DFT results

Compound & Symmetry & Method & Remark & Result \\
\hline
CrMnFe2 & F-43m & DFT (r2SCAN) & metallic, and in good metals electrons carry most of the heat & Pugh ratio (K/G) 1.53; speed of sound (longitudinal) 5.50 km/s; transverse acoustic velocity 3.25 km/s; average acoustic velocity 3.60 km/s; Debye temperature θ_D 463 K; κ_L,min 1.2 W/m·K \\
Y3Mn2Ga9 & Immm & DFT (r2SCAN) & - & largest sphere-integrated spin magnetic moment 3.49 μB \\
K(H2SO4)(HSO4) & P21/c & r2SCAN + SOC & - & spin splitting ΔE_VB 0.00 meV; valence-band linear Rashba/Dresselhaus spin-splitting coefficient 0.00 eV Å; spin splitting Δ_CB 0.00 meV; CB spin-splitting coefficient α 0.00 eV Å \\
Hf3Co6P5 & Pmmn & DFT (r2SCAN) & - & formation energy from the elements -0.89 eV atom⁻¹ \\
Rb2S5 & P212121 & r2SCAN+rVV10 & - & C11 28.0 GPa; C12 10.0 GPa; C13 9.8 GPa; C22 36.3 GPa; C23 9.2 GPa; C33 26.1 GPa \\
Sr3CaCoO6 & R-3c & r2SCAN+U & - & modulus of elasticity in shear 67.4 GPa; Young modulus 169 GPa; transverse contraction ratio 0.25; mass per unit volume 5.06 g cm⁻³; B 113 GPa; universal anisotropy index A^U 0.12 \\
CuTeSe3 & P-1 & r2SCAN+rVV10 & - & mean Bader basin volume V_Bader of Cu 13.8 Å³; mean Bader basin volume V_Bader of Te 30.5 Å³; mean Bader basin volume V_Bader of Se 29.6 Å³ \\
Ba2Ca2Sb2F & I4/mmm & r2SCAN+rVV10 & metallic, and in good metals electrons carry most of the heat & Pugh ratio (K/G) 1.58; speed of sound (longitudinal) 3.92 km/s; transverse acoustic velocity 2.30 km/s; average acoustic velocity 2.55 km/s; Debye temperature θ_D 243 K; κ_L,min 0.48 W/m·K \\